Computed values

Within DFT (PBEsol), the (010) surface of YCN (C2/m) (5.6 Å film) is found to have an electron affinity (EA) of 2.38 eV.

Within SevenNet-0 (machine-learned potential), trigonal Hg₃Ru₉B₂C (P-3m1, no. 164) (remark: doubtful: it relaxed to a cell whose proportions differ from the given one's by over 8%) is found to have a V/N of 14.2 Å3/atom.

Within PBE0, rock-salt scandium nitride(0 0 1) surface (Fm-3m, no. 225) (20.3 Å thick film) is found to have a VBM depth below vacuum of 4.49 eV.

Within r²SCAN+rVV10, tetragonal Ga₂InSb₃(1 0 0) surface (I-4m2, no. 119) (8.8 Å thick film) is found to have a VBM depth below vacuum of 4.71 eV.

Within vdW-DF-cx, trigonal Pt₃SSe₅ (P3m1, no. 156) is found to have a N(E) within ~0.4 eV of EF of 0.242 states/eV per atom.

orthorhombic MoNb(0 1 0) surface (Cmmm, no. 65) (4.5 Å thick film) was studied in DFT (PBEsol), where its workfunction equals 4.61 eV.

Within DFT (PBE), rhombohedral CuTa(11-20) surface (R-3m, no. 166) (7.0 Å thick film) is found to have a ⟨dNN⟩ of 2.623 Å, an extent of the slab's atomic coordinates along the surface normal of 5.340 Å and a shortest interatomic distance d_min of 2.523 Å.

The (11-20) surface of ferroelectric LiTaO3 (R3c) (7.7 Å film) was studied in DFT (PBEsol), where its E_surf equals 1.46 J m⁻².

Within optB88-vdW, the neutral S_W defect (site 2 of 2) in trigonal MoW₂TaS₈ (P3m1, no. 156) (36-atom host supercell, chemical potentials taken from the elemental phases) (remark: doubtful: it includes the strain energy of another functional's geometry) is found to have a formation energy of 5.74 eV.

A sheet of Sb4Se3Te3 (Cm) (2 layers) was studied in HSE06@PBE (remark: doubtful), where its VBM depth below vacuum equals 4.77 eV.

orthorhombic ordered Zr₀.₅Ti₀.₅O₂(1 0 0) surface (Pmn2₁, no. 31) (5.8 Å thick film) was studied in DFT (PBEsol), where its E_surf equals 0.38 J m⁻².

A thin (110)-oriented layer of niobium (approx. thickness 9 Å, Ta instead of the outermost Nb) was studied in DFT (PBE), where its N(E) within ~0.2 eV of EF equals 1.509 states/eV per atom.

orthorhombic ordered Hf₀.₅Ti₀.₅Si₂(1 1 0) surface (F222, no. 22) (8.5 Å thick film) was studied in DFT (PBE), where its N(E) within ~0.2 eV of EF equals 0.583 states/eV per atom.

hexagonal MgKAs(11-20) surface (P6₃mc, no. 186) (6.7 Å thick film) was studied in HSE06@PBE, where its VBM depth below vacuum equals 4.19 eV.

Within PBE0@PBE, beta-germanium nitride(0001) surface (P6₃/m, no. 176) (4.6 Å thick film) is found to have a calculated smallest direct gap of 2.355 eV.

Within DFT (PBEsol), monoclinic In₃Ga₂ScN₆ (C2/m, no. 12) is found to have a crystallographic density Dx of 7.487 g/cm^3, a ⟨dNN⟩ of 2.189 Å, a length of lattice vector a of 5.484 Å, a length of lattice vector b of 9.538 Å, a c-axis length of 5.501 Å and a β (conventional cell) of 109.1 degrees.